At the M06-SX level, Mo3Ru2V4 (#164) (external pressure of 2 GPa) shows a calculated energy band gap of 0.00 eV.
According to hybrid DFT (HSE06), Mo2OsTe4 (#2) has a calculated energy band gap of 0.78 eV.